Crystal	Space group	Case	Functional	Computed band gap [eV]	experiment
TaMo3Se6Te2	P-6m2	-	r2SCAN+D3(BJ)	0.00	-
Ga3Al3P4Sb2	P3m1	constrained to the Ga3Al3P4As2 lattice	r2SCAN+rVV10	0.39	-
beta-silicon nitride	P6_3/m	ε_[0001] = -0.8%, uniaxial	HSE06@PBE	5.97	unstrained Si3N4 (amorphous): band gap = 5.0 eV (298 K)
Cs3KRb2S6	Imm2	-	B1WC	2.96	-
Ta5CN4	R-3m	-	r2SCAN meta-GGA	0.00	-
TiVN2	C2/m	-	DFT (PBEsol)	0.00	-
La3Cu3Bi4	I-43d	uniaxial ε_[110] = +2%, ε_⊥ = 0	HSE06 hybrid DFT	0.52	-
Na2AgTl3S6	C2/m	under biaxial strain of +0.75% in the (001) plane	r2SCAN meta-GGA	0.38	-
LiHg2AlSe4	I-42m	-	HSE06 hybrid DFT	1.62	-
Nb6GaGe	Pm-3	-	HSE06 hybrid DFT	0.00	-
C26H10N4Se4	P-1	constrained to the C26H10N4S4 lattice	HSE06+D3(BJ)	0.73	-
Ba3SrZn3H14	P31m	-	HSE06 hybrid DFT	2.01	-